Calculated properties

At the r2SCAN level, Cl substituting for Al at the Σ5 (210)[001] symmetric tilt grain boundary in L12 Al3Sc (substituting on the most open Al site, one solute atom per 1.12 nm²) (remark: not checked against measurements) shows a solute segregation energy, referenced to a substitutional site in bulk Al$_{3}$Sc (negative values favour segregation) of -1.05 eV.

At the r2SCAN level, S substituting for Sc at the coincidence interface of Al3Sc(111) with Ti(0001) (substituting for Sc 0.5 Å from the interface plane, one solute atom per 0.87 nm², matched at 1:4 surface cells, rotated by 0°, Ti strained by -1.6% and -1.6%) (remark: not checked against measurements; an idealized interface, with no sites tried inside the Ti) shows a solute segregation energy, referenced to a substitutional site in bulk Al$_{3}$Sc (negative values favour segregation) of -2.55 eV.

According to r2SCAN, Cl on the Al site at the coincidence interface between Al$_{3}$Sc(111) and O-terminated α-quartz SiO$_{2}$(0001) (solute substitution for Al at a distance of 0.4 Å from the interface plane, one solute per 0.87 nm², 3:4 surface-cell coincidence, 30° rotation, strain on SiO$_{2}$ 1.7% and 1.7%) (remark: not checked against measurements; an idealized interface, with no sites tried inside the SiO2; the partner has distorted; a lower structure may exist) has a solute segregation energy, referenced to a substitutional site in bulk Al$_{3}$Sc (negative values favour segregation) of -3.93 eV.

At the PBEsol level, Si_Sc substitutional defect at the coincidence-site interface of Al$_{3}$Sc(111) and TiN(111), the latter N-terminated (solute coverage 1 atom per 0.87 nm², 1:4 coincidence cell, 0° rotation, TiN strained -3.4% and -3.4%) (remark: not checked against measurements; an idealized interface, with no sites tried inside the TiN) shows a solute segregation energy to the energetically preferred site from a substitutional site in bulk Al$_{3}$Sc (negative if bound) of -0.71 eV.